| Compound | Case | Functional | Remark | Result |
|---|---|---|---|---|
| free-standing (110) film of 3 cation layers cut from zinc blende (F-43m) GaN | indexed on a 4.5 × 4.5 × 4.5 Å cell, bare | one-shot HSE06 on r2SCAN+rVV10 orbitals and geometries | not checked against measurements; the k-mesh can miss a band edge | electron affinity (from the bulk band edge, mean of both faces) 3.58 eV |
| Pca2_1 ZrO2 (111) slab in vacuum (5 cation layers) | polar axis c, with 1 × (O added as a peroxide) on each face per 46 Å² cell | r2SCAN+rVV10 | not checked against measurements; it may have no barrier to the lower form; only metastable; the k-mesh can miss a band edge | electron affinity (from the bulk band edge, polarization's positive face) 2.15 eV; electron affinity (from the bulk band edge, polarization's negative face) 4.01 eV |
| isolated slab with 5 metal-atom layers built from bulk P21/c Hf0.5Zr0.5O2 in the (011) orientation | Hf and Zr in alternate planes, bare | r2SCAN+rVV10 | not checked against measurements; the k-mesh can miss a band edge | electron affinity (from the bulk band edge, face with the higher vacuum level) 2.48 eV; electron affinity (from the bulk band edge, face with the lower vacuum level) 2.08 eV |
| free-standing (112) slab of tetragonal (P42/nmc) HfO2 with 8 cation layers | indexed on a 3.6 × 3.6 × 5.2 Å cell, with 3 × (O replaced by NH) on each face per 36 Å² cell | r2SCAN+rVV10 | not checked against measurements; sensitive to the arrangement of H; the k-mesh can miss a band edge | electron affinity (from the bulk band edge, mean of both faces) 0.34 eV |
| suspended 6-cation-layer-thick TiO2 membrane cut parallel to the (001) plane of anatase (I41/amd) | 2×2 cell, with 3 × (O replaced by NH) on each face per 57 Å² cell | r2SCAN+rVV10 | not checked against measurements; sensitive to the arrangement of H; the k-mesh can miss a band edge | electron affinity (from the bulk band edge, mean of both faces) 4.25 eV |
| a free-standing (210) film of 14 cation layers cut from rock salt (Fm-3m) MgO | bare | one-shot HSE06 on r2SCAN+rVV10 orbitals and geometries | not checked against measurements; the k-mesh can miss a band edge | electron affinity (from the bulk band edge, mean of both faces) -0.21 eV |
| a free-standing (0001) film of 8 cation layers cut from α (corundum, R-3c) Ga2O3 | indexed on a 5.0 × 5.0 × 13.4 Å cell, bare | r2SCAN+rVV10 | not checked against measurements; the k-mesh can miss a band edge | electron affinity (from the bulk band edge, mean of both faces) 3.70 eV |
| free-standing (0001) film of 8 cation layers cut from layered hexagonal (P63/mmc) AlN | indexed on a 3.3 × 3.3 × 4.1 Å cell, bare | r2SCAN+rVV10 | not checked against measurements; the k-mesh can miss a band edge | electron affinity (from the bulk band edge, mean of both faces) 0.97 eV |
| a free-standing (111) film of 2 cation layers cut from cubic (fluorite, Fm-3m) CeO2 | bare | one-shot HSE06 on r2SCAN+rVV10 orbitals and geometries | not checked against measurements; one-shot gaps come out too wide in this compound; the k-mesh can miss a band edge | electron affinity (mean of both faces) 2.66 eV; calculated band gap (counting any surface states) 4.42 eV |
| a free-standing (10-11) film of 6 cation layers cut from hexagonal (P-3m1) La2O3 | indexed on a 3.9 × 3.9 × 6.1 Å cell, bare | r2SCAN+rVV10 | not checked against measurements; the k-mesh can miss a band edge | electron affinity (from the bulk band edge, mean of both faces) -1.90 eV |